Q: What does PBEsol give for W₂RhCo (I4/mmm)?
A: The electron-phonon resistivity at 300 K is 7.6 μΩ cm.

Q: What does HSE06 give for Ir₂CuNi (I-4m2)?
A: The calculated VBM–CBM gap is 0.00 eV.

Task: estimate the r2SCAN result for ZnAu₂Al (Cm).
Answer: volumetric mass density 12.54 g/cm^3, mean NN distance 2.616 angstrom, a-axis length 9.083 angstrom, unit-cell edge length b 3.342 angstrom, lattice parameter c 4.391 angstrom and ∠(a, c) of the conventional cell 104.8 degrees

Task: estimate the SCAN result for Ta₃VMo₂ (P4/mmm).
Answer: density of states within about 0.2 eV of the Fermi energy 1.018 states/eV per atom